{"formula": "RuO(OH)* → RuO* + OH* step on ruthenium/silicon-terminated CsCl-type RuSi(110)", "xc": "RPBE//rev-vdW-DF2", "reaction barrier measured from the adsorbed reactant [eV]": 0.77}
{"formula": "thermal ALD of RhAl on Al/Rh-terminated RhAl(110) from Rh(C2H4)2Cp, then Al(N(CH3)2)3, then H2", "case": "doses: 10 Pa for 2 s then 100 Pa for 10 s then 100 Pa for 10 s, with 5 s purges", "xc": "a mean-field microkinetic model on optB88-vdW//rev-vdW-DF2 (worse than guessing on published processes)", "remark": "this model missed its lab check; the model has no sink for the precursor's carbon, so any that stays limits growth", "lower limit of the ALD temperature window (scanned from 50 to 400 °C) [°C]": 300}